Calculated properties

Within HSE06, Cs6Ag3MnTa2Te12 (Fddd) is found to have a calculated band gap with spin-orbit coupling of 0.47 eV.